With DFT-r2SCAN, we obtain for Rb3RhF7 (space group Cm) a b-axis electron effective mass of 22 m_e and an electron m* at 19° relative to [101] of 49 m_e.
Calculations on K2Ta2O3F6 (space group Pnma) with DFT-r2SCAN yield a mean Bader atomic volume of potassium of 19.9 Å³, a mean Bader atomic volume of tantalum of 8.9 Å³, a mean Bader atomic volume of oxygen of 16.3 Å³ and a mean Bader atomic volume of fluorine of 16.0 Å³.
Calculations on RaPtTeO6 (space group P312) with DFT-r2SCAN yield a convex hull distance ΔE_hull of 0.0 meV atom⁻¹, a cohesion energy of 4.47 eV atom⁻¹, a volumetric mass density of 7.40 g/cc and a formation energy with SOC of -1.530 eV atom⁻¹.
Calculations on LiSrIBr2 (space group P21/m) with r2SCAN+rVV10 shifted to the HSE06 gap yield a refractive index in the long-wavelength limit of 1.75, an electronic dielectric constant of 3.08, a n(589 nm) of 1.79, a long-wavelength birefringence of 0.028, a birefringence at a wavelength of 589 nm of 0.031 and an Abbe number of 30.
With DFT-r2SCAN, we obtain for LaRuGa6 (space group P4/mmm) a lightness (L*) of 77, a CIE a* of 0.00, a b* of -1 and a CIELAB chroma C* of 1.
Calculations on KLiIrCl6 (space group P-31c) with r2SCAN+rVV10 shifted to the HSE06 gap yield an ordinary-ray index of refraction at a wavelength of 589 nm of 1.61 and a refractive index along the c axis at 589 nm of 1.89.
Calculations on Hf2MnFe3 (space group P63/mmc) with DFT-r2SCAN yield a local magnetic moment on Hf of -0.64 Bohr magnetons, a local magnetic moment on Mn of 2.76 Bohr magnetons and a local magnetic moment on Fe of 2.37 Bohr magnetons.
Calculations on YRuAl (space group Pnma) with DFT-r2SCAN yield a volume of 18.9 Å^3/atom.